Computed values

r2SCAN meta-GGA gives the (001) surface plane of platinum copper arsenide (Pt6Cu5As) [Immm, no. 71] (t_film = 5.9 Å) an avg. NN distance rNN of 2.571 Å, a geometric slab thickness excluding atomic radii of 4.528 Å and a minimum distance between any two atoms of 2.503 Å.

DFT (PBEsol) predicts that a zirconium substitutional on indium in Nb-In compound Nb3In [Pm-3n, no. 223] (1 in every 8 substituted) (remark: doubtful) has an energy of substitution of -0.1 eV.

HSE06 hybrid DFT predicts that a sodium substitutional on cobalt in fct PtCo (1 in every 16 substituted) (remark: doubtful: the run may have ended in a false, metastable or unconverged electronic or spin state) has a net μ_spin per cell of 37.98 μB.

r2SCAN meta-GGA gives a platinum substitutional on iridium (next to 1 Co and 6 La) in La-Ir-Co-Au compound La6Ir2CoAu [R3, no. 146] (1 in every 6 substituted) an a of 7.248 Å, a c-axis length of 20.20 Å, a doped-site bond distance d_avg, averaged over the 7 nearest neighbours of 3.063 Å and a lattice volume change on a per-atom basis of 0.884 %.

rev-vdW-DF2 predicts that a 2D sheet of TeSe2 [R-3m, no. 166] (5L) has a theoretical Eg^dir of 0.371 eV.

HSE06 hybrid DFT gives indium gallium tin phosphide (In12Ga2SnP13) [R3, no. 146] a theoretical maximum bandgap in the neighbourhood of the Fermi energy of 1.053 eV and a theoretical occupied-unoccupied gap of 0.000 eV.

r2SCAN meta-GGA gives Sn substituting for Si in Sr3Al2Si2 [Immm] (10% Sn) an a of 4.232 Å, a b lattice parameter of 4.868 Å, a c-axis length of 19.27 Å, a doped-site bond distance d_avg, averaged over the 2 nearest neighbours of 2.694 Å and a lattice volume change on a per-atom basis of 1.408 %.

DFT-LDA predicts that Ni substituting for Pt (4-fold site) in Y2Pt3CuGe4 [C222] (1 in 9) has an average DOS within approximately ±0.4 eV of the Fermi level of 0.435 states/eV per atom.